Relaxed structures from a DFT study of these cases:
- Mg on Ga's site with added H near the interface of Si3N4 on the polar faces of GaN
- Mg on Ga's site near the interface of Si3N4 on the polar faces of GaN

They can include metastable forms and reference structures, such as a clean host or a free molecule. Learned potentials proposed many of the starting structures, and made any amorphous part.

A periodic cell (Ga74H22MgN146Si50), relaxed in r2SCAN:
293
Lattice="11.4786 0 0 -0.4415 11.4701 0 -0.2932 -0.2245 23.9293" pbc="T T T"
H 7.231 10.303 0.021
N 10.158 1.232 0.443
N 0.031 6.632 0.543
N 9.181 4.406 0.685
N 1.684 0.435 0.836
N 6.991 1.968 0.785
N 3.837 2.717 0.838
N 0.759 3.568 0.836
N 6.13 4.986 0.76
N 2.164 8.861 0.825
N 10.537 9.637 0.776
N 4.302 11.095 0.784
N 3.056 5.784 0.85
N 8.302 7.361 0.923
N 5.264 8.083 0.887
N 7.414 10.406 1.008
Ga 8.733 2.502 1.247
Ga 10.132 7.844 1.345
Ga 9.23 10.972 1.311
Ga 6.529 0.279 1.445
Ga 0.401 1.681 1.356
Ga 5.692 3.175 1.4
Ga 10.948 4.88 1.415
Ga 4.749 6.267 1.406
Ga 1.782 7.034 1.361
Ga 0.838 10.186 1.38
Ga 3.37 0.904 1.452
Ga 2.583 4.095 1.454
Ga 7.844 5.567 1.455
Ga 3.915 9.339 1.486
Ga 6.996 8.618 1.559
N 0.35 1.748 3.33
N 8.79 2.511 3.259
N 10.962 4.844 3.331
N 1.688 7.096 3.345
N 10.102 7.855 3.306
N 9.217 10.941 3.288
N 6.532 0.203 3.395
N 3.472 0.954 3.4
N 5.654 3.268 3.356
N 2.568 4.013 3.393
N 7.871 5.559 3.374
N 4.81 6.325 3.375
N 3.906 9.368 3.402
N 0.81 10.129 3.354
N 6.998 8.619 3.462
Ga 1.677 0.457 3.977
Ga 10.082 1.241 3.977
Ga 7.008 2.003 3.954
Ga 3.899 2.746 4.009
Ga 0.8 3.523 3.977
Ga 9.206 4.274 3.971
Ga 6.098 5.038 4.01
Ga 3.021 5.816 3.978
Ga -0.057 6.613 4.015
Ga 8.35 7.343 4.017
Ga 2.119 8.868 4.013
Ga 10.526 9.652 3.973
Ga 7.455 10.434 4.003
Ga 4.344 11.158 4.044
Ga 5.224 8.089 4.054
N 1.682 0.47 5.95
N 10.076 1.228 5.937
N 6.998 1.994 5.923
N 0.805 3.533 5.925
N 9.208 4.281 5.917
N 6.109 5.043 5.948
N 3.018 5.817 5.941
N 10.522 9.655 5.934
N 3.901 2.761 5.954
N -0.073 6.599 5.962
N 8.341 7.356 5.958
N 5.218 8.105 5.986
N 2.125 8.885 5.959
N 7.454 10.424 5.954
N 4.345 11.158 5.984
Ga 6.557 0.214 6.595
Ga 3.459 0.98 6.576
Ga 0.359 1.759 6.574
Ga 8.753 2.502 6.576
Ga 5.669 3.256 6.582
Ga 2.571 4.034 6.583
Ga 10.97 4.801 6.575
Ga 7.878 5.558 6.551
Ga 4.783 6.309 6.596
Ga 1.709 7.097 6.591
Ga 10.097 7.89 6.62
Ga 6.995 8.636 6.572
Ga 3.885 9.376 6.614
Ga 0.804 10.156 6.603
Ga 9.213 10.918 6.612
N 3.474 0.99 8.519
N 0.354 1.775 8.53
N 8.745 2.506 8.526
N 5.663 3.248 8.532
N 2.571 4.027 8.541
N 10.977 4.801 8.518
N 7.871 5.564 8.478
N 4.792 6.299 8.542
N 1.723 7.105 8.531
N 6.976 8.646 8.507
N 6.543 0.198 8.557
N 10.103 7.921 8.58
N 3.87 9.362 8.559
N 0.82 10.176 8.579
N 9.218 10.916 8.58
Ga 1.707 0.521 9.111
Ga 9.195 4.312 9.12
Ga -0.047 6.598 9.142
Ga 8.299 7.355 9.117
Ga 5.223 8.094 9.149
Ga 10.074 1.245 9.181
Ga 6.984 1.985 9.179
Ga 3.898 2.763 9.199
Ga 0.82 3.542 9.22
Ga 6.129 5.023 9.156
Ga 3.019 5.806 9.183
Ga 2.11 8.875 9.243
Ga 7.441 10.402 9.193
Ga 4.311 11.146 9.165
Ga 10.565 9.704 9.306
N 9.184 4.344 11.044
N -0.001 6.582 11.031
N 8.204 7.339 10.993
N 1.712 0.656 11.051
N 10.041 1.269 11.123
N 6.977 1.955 11.149
N 6.127 4.959 11.109
N 3.05 5.757 11.128
N 5.2 8.06 11.088
N 4.256 11.084 11.106
N 3.89 2.735 11.157
N 0.821 3.556 11.221
N 2.108 8.794 11.225
N 7.429 10.399 11.164
H 0.869 11.211 11.229
N 10.599 9.832 11.355
Ga 10.947 4.883 11.641
Mg 10.016 7.852 11.649
Ga 6.462 0.152 11.713
Ga 8.748 2.578 11.69
Ga 7.847 5.623 11.714
Ga 4.815 6.248 11.705
Ga 6.973 8.582 11.701
Ga 3.47 0.951 11.836
Ga 0.308 1.788 11.817
Ga 5.651 3.204 11.763
Ga 1.701 6.934 11.792
Ga 3.895 9.283 11.773
Ga 2.61 4.026 11.914
Ga 9.13 11.022 11.881
Ga 0.718 9.504 12.354
H 0.284 1.47 13.34
H 3.526 1.017 13.405
N 6.099 0.024 13.555
N 8.939 2.945 13.55
N 10.79 5.187 13.585
N 8.092 5.788 13.633
N 5.023 6.096 13.606
N 6.991 8.295 13.604
N 1.4 7.113 13.723
N 10.026 7.841 13.655
N 2.956 4.271 13.795
N 4.056 8.662 13.775
N 9.03 -0.012 13.936
N 5.576 3.114 13.876
H -0.014 4.523 13.993
H 6.554 3.372 14.066
Si 9.148 4.573 14.08
Si 8.436 7.44 14.144
N 1.553 9.73 14.062
Si 5.516 7.601 14.205
H 4.247 9.597 14.168
Si -0.239 6.828 14.261
Si 4.561 4.643 14.358
H 0.461 2.639 14.457
Si 2.411 8.257 14.535
H 9.322 10.952 14.482
Si 5.651 1.341 14.621
Si 6.962 11.155 14.616
Si 8.849 1.707 14.713
N 0.561 3.382 15.151
N 7.282 1.358 15.307
Si 2.182 3.896 15.265
Si 0.895 10.575 15.321
N 1.529 0.781 15.523
N 9.208 4.316 15.748
N 10.673 10.629 15.713
N 3.373 2.728 15.847
N 4.67 0.455 15.912
N 10.11 1.826 15.908
N 5.701 7.634 15.919
N 8.474 7.853 15.869
N 6.59 10.161 15.931
N -0.373 6.774 16.025
N 4.711 4.823 16.091
Si 10.621 3.452 16.172
N 2.811 8.002 16.212
Si -0.099 0.794 16.303
Si 3.032 1.168 16.285
H 9.048 5.105 16.36
N 1.959 5.241 16.399
Si 7.047 8.575 16.45
Si 9.813 7.572 16.901
Si 4.394 7.908 16.927
N 1.295 10.013 16.947
Si 5.279 10.851 16.928
Si 4.542 3.332 16.985
H 6.44 2.063 17.085
Si 3.452 5.382 17.209
Si 0.507 5.739 17.16
Si -0.365 10.188 17.338
N 4.252 9.563 17.537
N 11.08 4.192 17.617
Si 2.52 9.144 17.637
N 5.7 2.354 17.728
H 6.817 6.035 17.84
N 2.603 1.339 17.932
N -0.141 0.312 18.026
N 10.304 8.899 17.961
N 9.405 6.422 18.095
N 4.08 6.677 18.119
N 6.857 0.109 18.182
N 3.498 3.988 18.201
N 7.085 8.758 18.163
H 2.069 0.592 18.349
N 0.616 6.732 18.6
H 8.734 2.127 18.674
Si 7.933 5.979 18.798
Si 2.675 2.718 18.941
Si 7.374 10.348 18.892
N 9.64 2.193 19.13
Si 10.063 3.873 19.054
Si 5.914 1.262 19.16
N 8.357 4.413 19.338
Si 10.36 0.675 19.437
Si 10.573 6.497 19.379
N 2.119 8.829 19.362
N 8.981 10.659 19.516
Si 6.506 8.113 19.73
Si 10.11 9.279 19.663
Si 4.285 6.259 19.841
N 4.978 -0.081 19.958
N 1.301 3.012 19.968
Si 1.612 7.248 19.96
N 3.82 2.285 20.122
N 10.931 4.961 20.08
N 5.435 4.885 20.173
N 2.573 5.841 20.285
N 7.503 6.848 20.252
N 9.906 7.753 20.331
N 4.899 7.91 20.287
N 6.641 9.742 20.328
N 6.406 2.458 20.376
Si 7.119 4.025 20.44
N 2.144 0.305 20.515
Si 1.127 4.637 20.618
N -0.025 9.875 20.613
Si 1.721 10.049 20.601
Si 3.777 0.727 20.801
Si 4.901 3.352 20.761
Si 4.784 9.723 20.816
N 10.99 0.924 21.145
Si 1.132 1.585 21.06
H -0.384 10.693 21.123
Si 8.697 7.358 21.478
H 0.172 8.221 21.531
N 0.711 7.356 21.573
N 3.141 9.867 21.692
Si 7.264 10.085 21.925
N 8.364 0.277 22.15
N 7.364 4.295 22.176
N 0.774 4.82 22.326
N 8.209 8.736 22.324
N 4.517 3.631 22.415
N 9.549 6.015 22.367
N 5.533 10.14 22.414
H 7.564 0.816 22.502
N 4.08 0.934 22.476
Si 9.802 1.252 22.507
N 1.675 2.293 22.54
N 10.119 3.026 22.521
H 5.494 6.117 22.558
Si -0.161 6.229 22.655
Si 8.969 4.388 22.84
Si 5.786 4.721 22.941
Si 3.428 2.401 23.048
Si 0.378 3.344 23.045
Si 4.054 10.824 22.967
H 1.929 8.633 23.732
H 10.172 9.395 23.684
H 7.953 7.296 23.842
H 5.013 7.915 23.797

A periodic cell (Ga74H22MgN146Si50, charge +1, net moment 1 μB), relaxed in r2SCAN:
293
Lattice="11.4786 0 0 -0.4415 11.4701 0 -0.2932 -0.2245 23.9293" pbc="T T T"
H 7.234 10.306 0.017
N 10.16 1.232 0.439
N 0.031 6.629 0.541
N 9.183 4.403 0.682
N 1.684 0.435 0.85
N 6.99 1.966 0.785
N 3.837 2.714 0.835
N 0.76 3.565 0.833
N 6.13 4.98 0.76
N 2.166 8.858 0.819
N 10.536 9.635 0.774
N 4.3 11.094 0.778
N 3.051 5.775 0.903
N 8.3 7.354 0.918
N 5.261 8.08 0.879
N 7.414 10.405 1.005
Ga 8.734 2.497 1.245
Ga 10.128 7.84 1.34
Ga 9.229 10.971 1.309
Ga 6.528 0.276 1.443
Ga 0.393 1.681 1.356
Ga 5.693 3.17 1.404
Ga 10.946 4.872 1.415
Ga 4.77 6.266 1.408
Ga 1.765 7.043 1.366
Ga 0.836 10.179 1.377
Ga 3.376 0.901 1.454
Ga 2.573 4.062 1.468
Ga 7.846 5.559 1.454
Ga 6.997 8.616 1.547
Ga 3.916 9.34 1.483
N 0.353 1.737 3.33
N 8.793 2.499 3.26
N 10.966 4.826 3.333
N 1.693 7.085 3.341
N 10.104 7.842 3.302
N 9.218 10.933 3.29
N 6.529 0.196 3.393
N 3.47 0.945 3.401
N 5.651 3.255 3.362
N 2.568 3.999 3.402
N 7.871 5.544 3.371
N 4.809 6.313 3.37
N 3.907 9.362 3.4
N 0.812 10.12 3.351
N 6.997 8.609 3.451
Ga 1.678 0.448 3.981
Ga 10.088 1.234 3.982
Ga 7.01 1.992 3.955
Ga 3.901 2.729 4.026
Ga 0.799 3.503 3.994
Ga 9.207 4.261 3.972
Ga 6.099 5.024 4.011
Ga 3.023 5.802 3.981
Ga -0.055 6.594 4.005
Ga 8.345 7.33 4.003
Ga 5.225 8.081 4.048
Ga 2.123 8.86 4.01
Ga 10.526 9.641 3.967
Ga 7.45 10.424 3.992
Ga 4.342 11.153 4.05
N 10.091 1.22 5.947
N 7.004 1.982 5.926
N 0.811 3.498 5.947
N 9.213 4.266 5.92
N 6.108 5.025 5.949
N 3.022 5.796 5.94
N -0.062 6.569 5.948
N 8.335 7.334 5.941
N 10.524 9.636 5.934
N 7.447 10.41 5.943
N 1.685 0.451 5.955
N 3.899 2.736 5.974
N 5.221 8.088 5.98
N 2.131 8.868 5.956
N 4.34 11.153 5.993
Ga 7.879 5.541 6.548
Ga 6.556 0.204 6.593
Ga 3.445 0.959 6.614
Ga 0.377 1.723 6.621
Ga 8.76 2.488 6.579
Ga 5.671 3.238 6.587
Ga 2.574 4.017 6.598
Ga 10.978 4.774 6.578
Ga 4.784 6.292 6.595
Ga 1.715 7.078 6.584
Ga 10.096 7.849 6.571
Ga 6.999 8.62 6.562
Ga 3.893 9.363 6.607
Ga 0.815 10.143 6.596
Ga 9.203 10.911 6.582
N 8.756 2.488 8.533
N 5.664 3.228 8.539
N 10.994 4.766 8.523
N 7.875 5.544 8.478
N 4.792 6.28 8.542
N 1.731 7.083 8.52
N 10.099 7.849 8.528
N 6.989 8.628 8.499
N 3.887 9.351 8.548
N 6.545 0.189 8.556
N 3.445 0.959 8.573
N 0.386 1.712 8.6
N 2.575 4.011 8.559
N 0.815 10.135 8.582
N 9.204 10.904 8.554
Ga 9.207 4.297 9.119
Ga -0.028 6.562 9.137
Ga 8.301 7.331 9.116
Ga 5.234 8.076 9.133
Ga 10.521 9.622 9.109
Ga 10.077 1.226 9.194
Ga 6.991 1.973 9.182
Ga 3.898 2.745 9.209
Ga 0.831 3.503 9.242
Ga 6.132 5.008 9.154
Ga 3.02 5.793 9.198
Ga 2.134 8.845 9.224
Ga 7.434 10.387 9.185
Ga 4.318 11.133 9.171
Ga 1.714 0.435 9.274
H -0.554 10.835 10.89
N 9.207 4.35 11.042
N 0.015 6.587 11.022
N 8.285 7.372 10.997
N 10.054 1.253 11.143
N 6.153 4.972 11.108
N 5.238 8.041 11.07
N 4.269 11.088 11.111
N 6.995 1.957 11.153
N 3.903 2.751 11.171
N 0.836 3.513 11.247
N 3.037 5.788 11.15
N 2.159 8.82 11.188
N 7.409 10.395 11.157
N 1.719 0.418 11.276
N 10.602 9.961 11.306
Ga 10.972 4.885 11.644
Ga 6.458 0.158 11.71
Ga 8.77 2.594 11.691
Ga 7.885 5.65 11.699
Ga 4.821 6.244 11.699
Mg 10.121 7.942 11.654
Ga 6.998 8.568 11.693
Ga 3.949 9.27 11.748
Ga 5.676 3.218 11.762
Ga 1.685 7.024 11.811
Ga 3.496 0.969 11.86
Ga 0.351 1.725 11.871
Ga 2.613 4.045 11.902
Ga 9.019 11.071 11.948
Ga 1.06 10.101 12.107
H 3.736 1.111 13.441
H 0.205 1.512 13.405
N 6.113 0.004 13.549
N 8.932 2.964 13.55
N 10.79 5.214 13.581
N 8.091 5.804 13.625
N 5.031 6.098 13.606
N 10.016 7.861 13.645
N 6.991 8.302 13.595
N 1.418 7.112 13.747
N 4.07 8.669 13.749
N 2.982 4.271 13.816
N 9.03 -0.005 13.944
N 5.591 3.128 13.879
H -0.016 4.556 13.998
N 1.598 9.803 13.994
H 6.572 3.37 14.075
Si 9.152 4.591 14.076
Si 8.435 7.456 14.139
H 4.269 9.607 14.132
Si 5.517 7.617 14.2
Si -0.232 6.863 14.256
Si 4.604 4.646 14.375
H 0.457 2.677 14.451
Si 2.406 8.308 14.497
H 9.336 10.969 14.489
Si 5.626 1.331 14.581
Si 6.962 11.166 14.626
Si 8.837 1.732 14.717
N 0.555 3.416 15.153
N 7.268 1.368 15.292
Si 2.163 3.937 15.293
Si 0.902 10.595 15.272
N 1.53 0.805 15.5
N 9.202 4.336 15.746
N 10.676 10.649 15.68
N 4.662 0.477 15.899
N 10.106 1.846 15.903
N 3.351 2.767 15.859
N 5.699 7.647 15.912
N 8.47 7.865 15.863
N 6.588 10.172 15.934
N -0.377 6.792 16.019
N 4.733 4.835 16.1
Si 10.613 3.473 16.175
N 2.814 8.034 16.185
Si -0.099 0.81 16.282
Si 3.028 1.18 16.266
H 9.039 5.126 16.357
N 1.964 5.274 16.409
Si 7.045 8.584 16.45
Si 9.81 7.586 16.896
Si 4.388 7.932 16.912
N 1.291 10.027 16.905
Si 5.277 10.871 16.925
Si 4.559 3.35 16.994
H 6.438 2.064 17.073
Si 3.461 5.404 17.213
Si 0.501 5.765 17.159
Si -0.364 10.2 17.306
N 4.248 9.586 17.528
N 11.082 4.213 17.615
Si 2.514 9.166 17.613
N 5.703 2.358 17.723
H 6.819 6.044 17.839
N 2.6 1.359 17.915
N 10.306 8.917 17.945
N -0.137 0.323 18.004
N 9.406 6.436 18.092
N 4.081 6.701 18.112
N 6.859 0.122 18.177
N 3.502 4 18.195
N 7.085 8.767 18.16
H 2.023 0.627 18.303
N 0.612 6.75 18.598
H 8.737 2.143 18.673
Si 7.934 5.991 18.796
Si 2.676 2.728 18.939
Si 7.376 10.359 18.886
N 9.649 2.207 19.119
Si 10.068 3.887 19.054
Si 5.918 1.27 19.161
N 8.363 4.426 19.339
N 2.117 8.847 19.342
Si 10.365 0.686 19.421
Si 10.572 6.514 19.378
N 8.984 10.673 19.504
Si 10.115 9.296 19.649
Si 6.509 8.125 19.727
Si 4.288 6.279 19.837
Si 1.612 7.267 19.95
N 4.983 -0.071 19.954
N 1.307 3.026 19.966
N 3.826 2.295 20.112
N 10.939 4.977 20.08
N 5.433 4.898 20.167
N 2.575 5.858 20.275
N 7.504 6.858 20.251
N 9.905 7.771 20.325
N 4.902 7.923 20.284
N 6.646 9.754 20.323
N 6.408 2.472 20.372
Si 7.123 4.037 20.438
N 2.147 0.32 20.498
Si 1.135 4.653 20.615
N -0.022 9.888 20.601
Si 1.723 10.064 20.585
Si 3.78 0.736 20.794
Si 4.902 3.365 20.757
Si 4.787 9.734 20.81
N 10.993 0.934 21.135
Si 1.133 1.594 21.052
H -0.382 10.7 21.118
Si 8.698 7.372 21.475
H 0.173 8.233 21.528
N 0.712 7.367 21.569
N 3.14 9.878 21.679
Si 7.265 10.095 21.922
N 8.365 0.287 22.144
N 7.366 4.302 22.175
N 0.785 4.829 22.327
N 8.209 8.746 22.326
N 4.513 3.639 22.413
N 9.551 6.023 22.362
N 5.533 10.147 22.41
H 7.565 0.826 22.497
N 4.08 0.939 22.47
Si 9.805 1.258 22.497
N 1.676 2.295 22.538
N 10.125 3.034 22.517
H 5.495 6.12 22.562
Si -0.161 6.236 22.648
Si 8.972 4.395 22.836
Si 5.79 4.722 22.939
Si 3.429 2.403 23.044
Si 0.38 3.348 23.04
Si 4.053 10.828 22.959
H 1.929 8.631 23.726
H 10.167 9.393 23.682
H 7.953 7.284 23.837
H 5.009 7.912 23.789

A periodic cell (Ga74H22MgN146Si50, charge +2), relaxed in r2SCAN:
293
Lattice="11.4786 0 0 -0.4415 11.4701 0 -0.2932 -0.2245 23.9293" pbc="T T T"
H 7.236 10.304 0.021
N 10.161 1.232 0.441
N 0.031 6.631 0.543
N 9.183 4.404 0.684
N 6.99 1.967 0.789
N 3.839 2.717 0.839
N 0.759 3.568 0.837
N 6.129 4.982 0.761
N 2.168 8.86 0.821
N 10.537 9.637 0.775
N 4.3 11.096 0.783
N 1.684 0.443 0.885
N 3.052 5.776 0.901
N 8.301 7.355 0.921
N 5.262 8.082 0.881
N 7.415 10.406 1.009
Ga 8.734 2.5 1.254
Ga 10.127 7.843 1.347
Ga 9.229 10.971 1.317
Ga 0.381 1.694 1.37
Ga 5.695 3.174 1.412
Ga 10.945 4.876 1.422
Ga 4.77 6.269 1.412
Ga 1.767 7.044 1.371
Ga 0.834 10.169 1.383
Ga 6.531 0.275 1.451
Ga 3.392 0.908 1.467
Ga 2.574 4.066 1.473
Ga 7.846 5.561 1.459
Ga 3.918 9.34 1.49
Ga 6.997 8.616 1.554
N 0.354 1.74 3.335
N 8.793 2.502 3.263
N 10.967 4.829 3.336
N 1.694 7.088 3.344
N 10.105 7.845 3.306
N 9.22 10.936 3.293
N 6.53 0.198 3.397
N 3.471 0.948 3.407
N 5.653 3.257 3.365
N 2.569 4.003 3.405
N 7.872 5.547 3.373
N 4.809 6.315 3.372
N 3.909 9.364 3.404
N 0.814 10.125 3.352
N 6.998 8.611 3.455
Ga 1.679 0.451 3.992
Ga 10.086 1.235 3.989
Ga 7.011 1.994 3.964
Ga 3.903 2.735 4.032
Ga 0.8 3.509 4.001
Ga 9.207 4.265 3.978
Ga 6.101 5.027 4.016
Ga 3.024 5.806 3.989
Ga -0.054 6.598 4.01
Ga 8.346 7.332 4.008
Ga 2.125 8.863 4.015
Ga 10.526 9.644 3.972
Ga 7.451 10.426 3.999
Ga 5.227 8.084 4.053
Ga 4.345 11.155 4.057
N 7.006 1.985 5.93
N 9.215 4.269 5.924
N 3.024 5.8 5.944
N 8.336 7.338 5.945
N 10.527 9.639 5.938
N 7.449 10.413 5.947
N 1.687 0.455 5.96
N 10.094 1.224 5.951
N 3.9 2.74 5.978
N 0.813 3.501 5.951
N 6.11 5.029 5.952
N -0.06 6.572 5.952
N 5.223 8.091 5.983
N 2.132 8.872 5.959
N 4.341 11.157 5.998
Ga 6.558 0.207 6.597
Ga 3.447 0.963 6.62
Ga 0.379 1.727 6.627
Ga 8.762 2.492 6.584
Ga 5.674 3.242 6.591
Ga 2.576 4.021 6.603
Ga 10.98 4.778 6.583
Ga 7.882 5.545 6.552
Ga 4.786 6.296 6.599
Ga 1.717 7.082 6.588
Ga 10.098 7.852 6.574
Ga 7.001 8.623 6.565
Ga 3.895 9.367 6.611
Ga 0.818 10.147 6.602
Ga 9.205 10.915 6.586
N 8.759 2.492 8.537
N 5.666 3.232 8.543
N 10.997 4.769 8.528
N 7.878 5.548 8.482
N 4.795 6.284 8.545
N 1.734 7.087 8.524
N 10.102 7.853 8.533
N 6.991 8.632 8.503
N 6.548 0.192 8.561
N 3.447 0.964 8.578
N 0.39 1.715 8.606
N 2.578 4.016 8.563
N 3.889 9.355 8.552
N 0.818 10.141 8.588
N 9.207 10.908 8.558
Ga 9.209 4.301 9.121
Ga -0.026 6.566 9.139
Ga 8.303 7.336 9.118
Ga 5.237 8.08 9.135
Ga 10.524 9.626 9.105
Ga 10.08 1.23 9.197
Ga 6.994 1.976 9.185
Ga 3.9 2.75 9.212
Ga 0.835 3.507 9.245
Ga 6.134 5.011 9.154
Ga 3.023 5.798 9.2
Ga 2.137 8.849 9.226
Ga 7.437 10.391 9.186
Ga 4.321 11.137 9.172
Ga 1.718 0.441 9.28
H 10.921 10.835 10.89
N 9.21 4.353 11.046
N 0.018 6.591 11.026
N 8.288 7.377 11.001
N 10.058 1.258 11.148
N 6.157 4.976 11.109
N 5.242 8.045 11.075
N 4.271 11.093 11.113
N 6.998 1.959 11.158
N 3.906 2.758 11.176
N 3.042 5.793 11.154
N 2.161 8.824 11.192
N 7.414 10.398 11.16
N 1.727 0.426 11.287
N 0.84 3.517 11.252
N 10.605 9.966 11.32
Ga 10.977 4.887 11.64
Mg 10.125 7.949 11.646
Ga 6.462 0.159 11.709
Ga 8.772 2.595 11.692
Ga 7.888 5.652 11.69
Ga 4.827 6.247 11.697
Ga 7.001 8.574 11.693
Ga 3.951 9.274 11.745
Ga 5.681 3.221 11.762
Ga 1.689 7.027 11.81
Ga 3.506 0.977 11.861
Ga 0.354 1.73 11.877
Ga 2.616 4.052 11.908
Ga 9.021 11.077 11.95
Ga 1.062 10.108 12.107
H 0.201 1.517 13.411
N 6.108 -0.008 13.548
H 3.787 1.131 13.451
N 8.929 2.967 13.554
N 10.795 5.213 13.583
N 8.102 5.812 13.623
N 5.048 6.095 13.609
N 10.013 7.846 13.647
N 6.991 8.307 13.601
N 2.982 4.284 13.82
N 1.419 7.114 13.75
N 4.07 8.666 13.753
N 9.026 -0.001 13.947
N 5.591 3.13 13.877
H -0.011 4.552 13.995
N 1.598 9.804 13.998
H 6.571 3.365 14.082
Si 9.159 4.59 14.077
Si 8.427 7.462 14.147
H 4.272 9.606 14.13
Si 5.516 7.619 14.202
Si -0.223 6.852 14.261
Si 4.604 4.642 14.373
H 0.457 2.676 14.456
Si 2.407 8.311 14.494
H 9.331 10.974 14.491
Si 5.604 1.326 14.563
Si 6.957 11.169 14.625
Si 8.827 1.733 14.719
N 0.555 3.415 15.159
N 7.253 1.369 15.286
Si 2.166 3.935 15.29
Si 0.898 10.593 15.274
N 1.524 0.803 15.504
N 9.204 4.342 15.748
N 10.672 10.645 15.683
N 4.656 0.471 15.902
N 10.098 1.846 15.908
N 3.35 2.761 15.862
N 5.702 7.645 15.916
N 8.473 7.87 15.867
N 6.587 10.173 15.936
N -0.374 6.792 16.024
N 4.734 4.831 16.103
Si 10.611 3.471 16.177
N 2.816 8.032 16.188
Si -0.106 0.809 16.283
Si 3.022 1.177 16.27
H 9.039 5.131 16.359
N 1.967 5.271 16.418
Si 7.043 8.588 16.452
Si 9.812 7.587 16.901
Si 4.391 7.926 16.917
N 1.288 10.022 16.908
Si 5.277 10.874 16.922
Si 4.554 3.344 16.99
H 6.434 2.057 17.075
Si 3.467 5.401 17.218
Si 0.5 5.761 17.163
Si -0.367 10.2 17.308
N 4.243 9.585 17.525
N 11.079 4.212 17.621
Si 2.509 9.164 17.618
N 5.691 2.342 17.722
H 6.819 6.042 17.841
N 2.593 1.355 17.92
N -0.141 0.321 18.007
N 10.305 8.915 17.951
N 9.407 6.439 18.1
N 4.082 6.699 18.117
N 6.853 0.117 18.181
N 3.503 3.998 18.201
N 7.082 8.766 18.163
H 2.002 0.629 18.302
N 0.613 6.748 18.604
H 8.739 2.141 18.672
Si 7.935 5.989 18.798
Si 2.677 2.723 18.941
Si 7.374 10.359 18.89
N 9.647 2.205 19.126
Si 10.067 3.883 19.057
Si 5.909 1.263 19.165
N 8.366 4.426 19.343
N 2.117 8.844 19.346
Si 10.364 0.685 19.425
Si 10.574 6.513 19.384
N 8.982 10.672 19.508
Si 10.111 9.3 19.65
Si 6.51 8.126 19.73
Si 4.289 6.277 19.841
N 4.981 -0.08 19.96
N 1.314 3.023 19.978
Si 1.615 7.264 19.954
N 3.836 2.285 20.105
N 10.947 4.975 20.081
N 5.436 4.897 20.165
N 2.576 5.856 20.281
N 7.51 6.861 20.254
N 9.9 7.772 20.331
N 4.903 7.92 20.288
N 6.646 9.753 20.329
N 6.408 2.472 20.365
Si 7.127 4.034 20.442
N 2.146 0.316 20.502
Si 1.144 4.651 20.623
N -0.024 9.883 20.606
Si 1.722 10.06 20.59
Si 3.779 0.731 20.798
Si 4.901 3.364 20.757
Si 4.786 9.728 20.818
N 10.991 0.929 21.139
Si 1.13 1.588 21.058
H -0.387 10.694 21.126
Si 8.696 7.369 21.488
H 0.172 8.235 21.533
N 0.702 7.363 21.564
N 3.137 9.873 21.686
Si 7.264 10.096 21.928
N 8.362 0.287 22.15
N 7.365 4.298 22.176
N 0.785 4.825 22.331
N 8.207 8.745 22.331
N 4.513 3.635 22.411
N 9.553 6.018 22.362
N 5.532 10.145 22.414
H 7.564 0.823 22.515
N 4.079 0.937 22.473
Si 9.803 1.256 22.504
N 1.672 2.285 22.548
N 10.124 3.032 22.517
H 5.492 6.117 22.559
Si -0.161 6.233 22.658
Si 8.97 4.39 22.842
Si 5.788 4.721 22.944
Si 3.432 2.401 23.05
Si 0.376 3.345 23.046
Si 4.054 10.826 22.967
H 1.933 8.631 23.728
H 10.167 9.394 23.683
H 7.95 7.287 23.841
H 5.01 7.914 23.791
